According to DFT-r2SCAN, Sc at infinite dilution in titanium gallium carbide (Ti3GaC) (Cmcm) has an E_sol(Sc) of -0.01 eV, an enthalpy of solution of Sc at saturation of 0.42 eV and a Sc solute misfit volume ΔV of 4.9 Å3.